When VSb$_{2}$I$_{2}$ [P$\bar{3}$m1, no. 164] (element: Sb) is calculated with DFT-r2SCAN, the mean Sb 3d5/2 core-level shift due to screening is 0.51 eV.